The reaction MoCl5 → MoCl4* + Cl* at a full inhibitor layer of aniline (bound by aniline → C6H6N* + ½ H2; 2.0 per nm²) on bare W(110) (1.48 nm² cell, gas at 10 Pa) was studied in transition-state theory on rev-vdW-DF2//r²SCAN+rVV10 (remark: not checked against measurements; an unconfirmed saddle; its electronic state is in doubt; other bonds change too; with estimated vibrations), where its log10 of the reverse rate constant in s⁻¹ (400 °C) equals 10.5 and its log10 of the reaction probability per collision (400 °C) equals 0.0.

Within transition-state theory on rev-vdW-DF2//r²SCAN+rVV10, the reaction O-H* + HfCp(NMe2)3 → O-Hf(C5H5)(NMe2)2* + HNMe2 (HfCp(NMe2)3 = (cyclopentadienyl)tris(dimethylamido)hafnium) at a full inhibitor layer of acetic acid (bound by AcOH + OH* → C2H3O2* + H2O; 6.7 per nm²), less one molecule per cell, on a-HfO2 with a surface OH coverage of 6.7 per nm² (surface cell area 1.19 nm², p = 10 Pa) (remark: not checked against measurements; a surface atom is drawn up, over an unknown barrier; from a constrained structure, not a true saddle; one patch of a glass that a learned potential made; other bonds change too; the top may be a constrained point on the way into the layer; with estimated vibrations) is found to have a log10 of the reverse rate constant in s⁻¹ (250 °C) of -8.7.

The reaction RuO4 → RuO3* + O* at a full inhibitor layer of benzotriazole (bound by benzotriazole → C6H4N3* + ½ H2; 5.0 per nm²), less one molecule per cell, on bare TiN(100) (1.78 nm² cell, gas at 10 Pa) was studied in transition-state theory on optB88-vdW//r²SCAN+rVV10 (remark: not checked against measurements; from a constrained structure, not a true saddle; the rate leaves out the wait in a deeper state, so may be far too fast; the top may be a constrained point on the way into the layer; with estimated vibrations), where its log10 of the reverse rate constant in s⁻¹ (250 °C) equals -29.2 and its log10 of the reaction probability per collision (250 °C) equals -7.2.

The reaction Hf(NEtMe)4 → C12H31HfN4* + H* (by C-H scission; Hf(NEtMe)4 = tetrakis(ethylmethylamido)hafnium) at a full inhibitor layer of 3-hexyne (bound by hexyne → C6H9* + ½ H2; 3.2 per nm²), less one molecule per cell, on bare Ru(0001) surface (surface cell area 1.57 nm², p = 10 Pa) was studied in transition-state theory on r²SCAN+rVV10 (remark: not checked against measurements; a product has no bond to the surface, and might desorb; an unconfirmed saddle; with estimated vibrations), where its log10 of the reverse rate constant in s⁻¹ (250 °C) equals 8.5.